DFT-r2SCAN predicts that a neutral Cu interstitial defect (Cu_i) in BeZnSe2 (No. 8) (32-atom cell, chemical potentials of the pure elements) has a ΔEf of 3.38 eV. optB86b-vdW predicts that Rh5Zn (No. 123) has a density of electronic states g(E) within roughly 0.2 eV on either side of the Fermi level of 1.266 states/eV per atom. DFT-r2SCAN gives a neutral Zr-on-Ta antisite in ZrTa2 (Fd-3m) (24-atom cell) a density of electronic states g(E) within roughly 0.4 eV on either side of the Fermi level of 1.770 states/eV per atom. DFT-r2SCAN gives the Y5Ir4In(1 1 0) surface (No. 123) (slab thickness = 9.4 Å) a mean nearest-neighbour (NN) spacing of 2.877 Å, a slab thickness d between the centres of the outermost atoms of 7.399 Å and a minimum interatomic distance of 2.747 Å. DFT-PBEsol gives Mg2NiGa3 (No. 63) a compression modulus of 83 GPa. DFT-r2SCAN predicts that the CdInSbSe(11-20) surface (No. 160) (slab thickness = 9.0 Å) has a computed band gap of 1.46 eV. DFT-r2SCAN predicts that MgPtNiAl (No. 216) has an average volume per atom of 13.7 Å3/atom. DFT-PBEsol gives a neutral Te-on-Cd antisite defect (Te_Cd) (site 3 of 4) in Cd4Zn2S5Te (No. 8) (24-atom cell, chemical potentials of the pure elements) (remark: doubtful: it relaxed to a cell whose proportions differ from the given one's by over 8%) a ΔEf of 2.85 eV.